Simulation summary

| compound | space group | functional | remark | energy of mixing from NaAl2TaO6 and NaTi2TaO6 in the R-3 structure [meV/atom] |
|---|---|---|---|---|
| NaTiAlTaO6 | R3, #146 | RPA@r2SCAN | doubtful: it includes the strain energy of another functional's geometry | 5.660 |